Calculated properties

the (11-20) rhombohedral Al3GaO6 surface (R-3, No. 148) (film thickness 4.9 Å) was studied in r2SCAN, where its γ_surf equals 1.6 J/m².
The (100) surface of Pt2InAs (Pmn21) (3.7 Å film) was studied in PET-OMAD-S (machine-learned potential), where its γ_surf equals 0.9 J/m².
The (001) surface of MnP (Pnma) (8.7 Å film) was studied in PBEsol, where its γ_surf equals 2.5 J/m².
Within PBEsol, the (11-20) surface of TiRh (P-6m2) (7.1 Å film) is found to have a γ_surf of 2.0 J/m².
The (11-20) surface of MnSiSb2 (P3m1) (4.0 Å film) was studied in PBEsol, where its γ_surf equals 0.6 J/m².
Within PBE, the (100) surface of TaNi3 (Pmmn) (4.2 Å film) is found to have a γ_surf of 2.2 J/m².
Within r2SCAN, a (0001) slab of rhombohedral gallium arsenide (GaAs) (R-3m, No. 166) (film thickness 6.7 Å) is found to have a γ_surf of 0.7 J/m². Experimentally, GaAs (zinc-blende, F-43m) has a surface energy of 0.86 J/m² ((110) face).
the (100) monoclinic ReVSi4 surface (C2/m, No. 12) (film thickness 11.6 Å) was studied in PET-OMat-S (machine-learned potential), where its γ_surf equals 2.2 J/m².